Formula; Space group; System; Method; Remark; Result
extra O atom at an interstitial site near the amorphous ZrO2/amorphous Al2O3 interface; -; 5.5 Å into the amorphous Al2O3 from interface 1, bonded to 2 Al + 1 O at charge 0, bonded to 4 Al at charge -2; TASK; "one site in one model; includes a wider rearrangement of the stack; not converged with the cell's size; the same calculation in HSE06 missed its lab check"; Fermi level above the amorphous ZrO2 VBM at which charge states 0 and -2 have equal formation energy 0.92 eV
grain boundary diffusion of Cl along the Σ5 (210)[001] symmetric tilt grain boundary in fcc Ag; -; -; r2SCAN meta-GGA; this method missed its lab check; "diffusion barrier of the Cl_AgV_Ag pair along [001] 0.40 eV; diffusion barrier of the Cl_AgV_Ag pair along [1-20] 0.54 eV; E_m(Cl_i) along [001], interstitial or interstitialcy 0.25 eV"
reaction TiCpCl3* → TiCpCl2* + Cl* on Al-terminated γ-TiAl(110) precovered with 17.5 Al per nm²; -; 1.37 nm² cell; harmonic transition-state theory on RPBE//rev-vdW-DF2; "an adsorbed state may be short-lived; may be too fast, as any rise to the separated fragments isn't counted"; "lg(k_fwd/s⁻¹) at 200 °C 11.3; lg(k_fwd/s⁻¹) at 300 °C 11.5; lg(k_fwd/s⁻¹) at 400 °C 11.6"
TaN; P-62m; dissolved Au, rich limits set by the pure elements or spontaneous vacancies, ignoring other compounds; optB86b-vdW on r2SCAN geometries; "the same calculation in r2SCAN missed its lab check; may not be converged with the cell's size; this route is in doubt"; "equilibrium E_a for Ta-vacancy-assisted diffusion from the ground-state site, Ta-rich 6.52 eV; activation energy for Ta-vacancy-mediated diffusion at equilibrium under N-rich conditions, referenced to the most stable site 3.84 eV"
C on O's site with added H near the interface of amorphous Al2O3 on β-Ga2O3(-201); -; 0.8 Å into the β-Ga2O3 from interface 1; HISS; "one site in one model; a metastable level in HSE06; the passivant doesn't stay bonded at the defect; the defect moves or rebonds away from this site; includes a wider rearrangement of the stack; an unsure charge correction; the same calculation in HSE06 missed its lab check"; defect transition energy (+6/+5) measured upward from the top of the β-Ga2O3 valence band 1.79 eV
ordered In0.25Al0.75As; #215; Re atom occupying an Al lattice site, an ordered alloy, with the pure elements as reservoirs; rev-vdW-DF2 with HSE06 band edges; not checked against measurements; "formation energy with the Fermi level at midgap 4.02 eV; stable charge state q at midgap E_F 0.00 e"
GaP; -; Hf atom occupying a Ga lattice site, charge +1; r2SCAN meta-GGA; "such values missed their lab check, which had only other elements; one k-point can split like atoms by about 0.3 eV"; "initial-state P 2p core-level shift (CLS) in binding energy vs. pristine bulk, mean over 4 atoms 2.5 Å from the defect centre 0.09 eV; initial-state Ga 2p core-level shift (CLS) in binding energy vs. pristine bulk, mean over 12 atoms 3.9 Å from the defect centre 0.36 eV; P 2p initial-state CLS (binding-energy scale, perfect-crystal reference) of one atom at a distance of 4.5 Å from the defect centre 0.28 eV"
clean diamond C(100)(2×1), symmetric-dimer reconstruction; -; reacted acetic acid (split into C2H3O2 (on C) and H (on C)), coverage 0.99 per nm²; r2SCAN on r2SCAN+rVV10 geometries; other products may be lower; vacuum-level shift upon adsorption (vs. the adsorbate-free surface) -0.32 eV
TiSi2(001) (Strukturbericht C54, clean surface); -; "surface Ti atom (bonded to 8 Si, and to N of the adsorbate; 0.1 Å above the adsorbate-free surface's top heavy atom) beside intact adsorbed MeNH2, coverage 0.64 per nm²"; PBEsol ΔSCF on r2SCAN+rVV10 geometries; "its lab check passed, but had no case like this; the thin slab distorts; the surface is metastable, as it has a lower form; its calibration, in a metal, may not carry over"; Ti 2p3/2 core-level binding energy relative to E_F (calibrated against one experimental peak) 453.97 eV
hydroxylated monoclinic HfO2 (-111) with terminal OH, bridging OH and H2O densities of 2.3, 2.3 and 2.3 nm⁻² respectively; -; reaction O-H* + InMe3 → O-InMe2* + CH4 (first ligand exchange), 1.31 nm² cell; HSE06-D3(BJ)//r2SCAN+rVV10; r2SCAN+rVV10 missed its lab check on barriers; "ΔE‡ measured from the infinitely separated reactants -0.46 eV; energy barrier of the reverse surface reaction, from adsorbed products 2.00 eV"
orthorhombic (Pca2_1) Hf0.5Zr0.5O2(001) ferroelectric capacitor with O-terminated IrO2(100) electrodes at zero bias; -; 8 cation planes thick, ordered alloy, rutile IrO2 strained to fit the film, abrupt single-domain model, polarization counted from cubic fluorite, with 1/2 O removed and 1/2 F added for each outermost cation at its top interface, polarized toward the top interface, at the interface that the polarization points toward; r2SCAN+rVV10; "not checked against measurements; an electrode reconstructed; the film became distorted at an interface; the film reconstructed here"; "area-normalised count of contacts from film zirconium to electrode oxygen 7.6 per nm²; shortest distance from a film zirconium atom to an electrode oxygen atom 1.98 Å; mean contact distance d(Zr_film–O_electrode) 2.20 Å; area-normalised count of contacts from film fluorine to electrode iridium 2.5 per nm²; shortest distance from a film fluorine atom to an electrode iridium atom 2.03 Å; mean contact distance d(F_film–Ir_electrode) 2.12 Å"
single Rh atom adsorbed at the B step edge (triangular microfacet) of Ir(111); -; -; DFT (PBEsol); the same calculation in r2SCAN+rVV10 missed its lab check on barriers; "energy barrier for adatom hops across the upper terrace 0.251 eV; diffusion barrier for hopping along the lower step edge 0.748 eV; activation energy for hopping down over the step edge, starting at the upper edge 0.470 eV; E_ES (hopping), descent saddle relative to terrace saddle 0.062 eV; descent saddle-point energy for the exchange mechanism, relative to the upper-edge adsorption site 0.810 eV; ΔE_ES for the exchange mechanism, E_TS(descent) − E_TS(terrace) 0.402 eV"
(V_O + 2F) defect near the interface of HfO2 with the Ge(001) substrate; -; 0.4 Å into the amorphous HfO2 from interface 1, the upper (001) face of Ge against HfO2; HSE06 hybrid DFT; one site in one model; net spin moment of the cell at charge -2 0.00 μ_B
ScAl; Pm-3m; Ni migration by the vacancy mechanism, on Sc's site, paired with a vacancy of Sc; optB86b-vdW on r2SCAN geometries; "not checked against measurements; the whole cell distorts, so it may depend on the cell's size; may not be converged with the cell's size"; solute–vacancy binding energy (positive = attractive) 0.09 eV
non-crystalline Ga-Zn oxide of metal composition Ga:Zn = 1:5; -; O atom (bonded to 1 Ga and 2 Zn at 1.83 to 1.94 Å), defect-free, quenched sample 5; LAK on r2SCAN geometries; "such values missed their lab check; a learned potential made the glass"; ¹⁷O QCC (C_Q) 3.03 MHz
dmap adsorbed on Ni/Si-terminated NiSi(111) precovered with 13.0 Si per nm²; -; 1.54 nm² cell, dmap: 1-dimethylamino-2-propoxide; rev-vdW-DF2; the search may have missed a lower arrangement of the layer; "nearest surface Si distance from adsorbate O 1.69 Å; nearest surface Si distance from adsorbate N 2.21 Å; C–C bond length in the adsorbate 1.53 Å; carbon–oxygen bond length in the adsorbate 1.42 Å; largest C-N bond length inside the adsorbate 1.50 Å"
wurtzite AlN with As on 8.33% of the anion sites; -; stress-free, Al48N44As4 cell, uniform polarization reversal through the layered hexagonal structure; HSE06 on r2SCAN+rVV10 geometries; not checked against measurements; polarisation switching barrier 361.3 meV per formula unit
NH3-promoted aqueous hydrolysis of the Si-Si bond of SiH2F-SiH3 (Si cluster model); -; 3 further explicit waters, etchant at 1 mol/L, an alternative to the lowest path found, associative path; ωB97M-V/SMD//B3LYP-D4; this method missed its lab check; ΔG‡ at 25 °C (maximum rise in G from the reactants or any prior minimum) 44.0 kJ mol⁻¹
Ge on Si's site with added H near the interface of nitrided SiO2 on the polar faces of 4H-SiC; -; 3.2 Å into the 4H-SiC from interface 1, the Si face, (0001), of 4H-SiC against nitrided SiO2; r2SCAN meta-GGA; "one site in one model; the same calculation in HSE06 missed its lab check"; trap energy E_T − E_V for the +1/-1 transition, with E_V of 4H-SiC 1.65 eV
4H-SiC; -; C–Si complex (C_i–Si_C), 4H polytype, charge +1, spin 1/2, on the quasi-cubic site of C, about Cs symmetry, nucleus: C with 4 Si at 1.82 to 1.87 Å, 2.7 Å from the atom with the most spin, mean of 2 alike; HSE06 hybrid DFT; this charge is never the stable one; "principal ¹³C hyperfine coupling constant of smallest magnitude 11.3 MHz; middle principal component of the carbon-13 HFC tensor (ordered by magnitude) 11.4 MHz; ¹³C hyperfine principal value A_zz (largest in magnitude) 17.2 MHz; core-polarization contribution to the ¹³C isotropic hyperfine coupling constant -1.27 MHz"
Si2N2O in the amorphous state; -; reaction Si-O + CH3OH → Si-OCH3 + H-O of one molecule with one Si-O bond, at one 1.63 Å bond picked for a low transition state and for a low product, with the attacked Si bonded to 3 O and 1 N, and the leaving O to 2 Si at an angle of 120° to the bond; transition-state theory on r2SCAN+rVV10; "not checked against measurements; a learned potential made the glass; may be several orders of magnitude too high; the attacked bond doesn't fully break; no tunnelling or back reaction"; "decadic logarithm of the rate coefficient in s⁻¹ for a molecule in the site neighbouring the bond at 25 °C -2.8; log10 of the reaction rate per bond in s⁻¹ at 25 °C, in equilibrium with the gas at 1 bar -3.0"
substitutional N on an O site near the amorphous Al2O3/amorphous In3GaZn2O8 interface; -; 0.1 Å into the amorphous In3GaZn2O8 from interface 1, at a site bonded to 1 Al + 1 Ga + 1 In; TASK; "one site in one model; a metastable level in HSE06; the glass itself may hold the carrier; includes a wider rearrangement of the stack; not converged with the cell's size; its depth differs with its charge; the same calculation in HSE06 missed its lab check"; Fermi level above the amorphous In3GaZn2O8 VBM at which charge states +2 and +1 have equal formation energy 1.49 eV
amorphous SiO2 with 4.1 OH/nm²; -; "band of the bend of OH bonded to Si (the highest in wavenumber of 3 such; one mode per cell) at the reacting site before the step O-H* + (O)2Hf(NEtMe)2* → (O)3Hf(NEtMe)* + HNEtMe (earlier: Hf(NEtMe)4 binds at O-H and loses NEtMe as HNEtMe, then the grafted group loses NEtMe as HNEtMe to another O-H), 1.5 nm² cell"; rev-vdW-DF2; "such values missed their lab check in r2SCAN+rVV10; one small patch, and a learned potential made the glass"; harm. freq. 1126 1/cm
β-Si3N4(0001) with 6.0 OH and 6.0 NH per nm²; -; Ga atom (bonded to 3 C, and to O of the surface) of intact adsorbed GaMe3, coverage 0.67 per nm²; r2SCAN ΔSCF on r2SCAN+rVV10 geometries; "its lab check passed, but had no case like this; the surface is metastable, as it has a lower form; its calibration, in a metal, may not carry over"; BE(Ga 2p3/2) relative to E_vac of the surface prior to adsorption (single-line experimental calibration) 1121.99 eV
gaseous NiH(SH)Cl2; -; -; ωB97X-D3(BJ); "spin-contaminated; a species has a lower, rearranged form"; total dipole moment 1.73 D
a shorted capacitor of wurtzite AlN (0001) between V(111) electrodes; -; 8 cation planes thick, bcc V strained to fit the film, abrupt single-domain model, at the interface that the polarization points toward; r2SCAN+rVV10; "not checked against measurements; an electrode reconstructed"; "area-normalised count of contacts from film nitrogen to electrode vanadium 5.1 per nm²; closest N(film)···V(electrode) contact 2.33 Å; average length of interfacial contacts between N atoms of the film and V atoms of the electrode 2.33 Å; area-normalised count of contacts from film aluminum to electrode vanadium 30.9 per nm²; closest Al(film)···V(electrode) contact 2.48 Å; average length of interfacial contacts between Al atoms of the film and V atoms of the electrode 2.74 Å"
amorphous In-Ga-Zn oxide (In:Ga:Zn = 1:4:1); -; Ga atom (bonded to 4 O at 1.85 to 1.93 Å), defect-free, quenched sample 8; LAK on r2SCAN geometries; "such values missed their lab check; a learned potential made the glass"; ⁷¹Ga NMR quadrupolar coupling parameter C_Q 14.0 MHz
Si4O5N2 in the amorphous state; -; one H2O molecule, at one cell's bottleneck, in a ring of 7 Si, 3 N and 4 O atoms, centred 2.07 Å from the nearest atom of the undisturbed glass, closest contact H to O 1.73 Å; r2SCAN+rVV10; "a learned potential made the glass; for the intact gas, which may also react with the glass; a lower path may be missing"; "length of the jump through the saddle point 2.6 Å; largest net host-atom displacement for the hop across the barrier 0.6 Å; diffusion barrier of that individual hop from its less stable site, with coarser settings 0.39 eV; single-hop migration barrier from the deeper site (coarser settings) 1.42 eV"
BiSbTe3; #10; interstitial Mg atom, an ordered alloy; HSE06 hybrid DFT; "a further charge may be stable; a lower state may be missing; this method missed its lab check"; "highest stable charge state 2 e; lowest value of q among the stable charge states 0.00 e"
regular silicon-oxygen bond near the interface of amorphous Al2O3 on amorphous SiO2; -; 0.4 Å into the amorphous Al2O3 from interface 1, total charge 0, reaction: Si-O + HF → Si-F + H-O; HSE06 hybrid DFT; "one path at one site in one model; an end point may not be fully relaxed; the path dips below its start; not checked against measurements"; initial-state energy relative to the isolated neutral site and gas-phase HF -0.20 eV
W occupying an Al site at the coincidence-site-lattice Σ7 (321)[-111] symmetric tilt boundary in CsCl-type NiAl; -; substituting for Al 0.5 Å from the boundary plane, one solute atom per 0.92 nm²; r2SCAN meta-GGA; not checked against measurements; impurity segregation energy with respect to a substitutional lattice site in bulk NiAl (negative if bound) -0.41 eV
In-Ga-Zn oxide (amorphous, 2:3:1 metal atomic ratio); -; "Ga atom (neighbours O at 1.82, 1.84 and 1.85 Å; nearest metal In at 2.96 Å; 2.19 Å from the defect) at an O vacancy with one H 4.0 Å away (charge 0; as H on metal; the missing O was bonded to 2 In and 2 Ga; the metals nearest to the vacant site are In at 1.7 Å, Zn at 1.8 Å, Ga at 2.2 Å, Ga at 3.2 Å and Ga at 3.6 Å)"; LAK on r2SCAN geometries; "not checked against measurements; a learned potential made the glass; it may ionize in a larger cell; the isotropic part lacks core polarization; this form is never the stable one in HSE06"; "⁶⁹Ga isotropic hyperfine coupling constant 608 MHz; ⁶⁹Ga principal hyperfine coupling (smallest in magnitude) 558 MHz; ⁶⁹Ga hyperfine principal value (intermediate in magnitude) 565 MHz; largest-magnitude ⁶⁹Ga A-tensor principal component 701 MHz"